{"compound": "free-standing (101) slab of tetragonal (P42/nmc) Hf0.5Zr0.5O2 with 5 cation layers", "system": "indexed using lattice parameters 3.6, 3.6 and 5.2 Å, Hf planes alternating with Zr planes, 4 O-to-NH exchange(s) per 45 Å² on each of the two surfaces", "method": "r2SCAN+rVV10", "remark": "not checked against measurements; sensitive to the arrangement of H", "percent change in the distance between cation planes 1 and 2 with respect to the bulk (counting from the side with the higher vacuum level) [%]": -2.1, "percent change in the distance between cation planes 2 and 3 with respect to the bulk (counting from the side with the higher vacuum level) [%]": 1.4, "percent change in the distance between cation planes 3 and 4 with respect to the bulk (counting from the side with the higher vacuum level) [%]": 1.6, "percent change in the distance between cation planes 4 and 5 with respect to the bulk (counting from the side with the higher vacuum level) [%]": -1.9}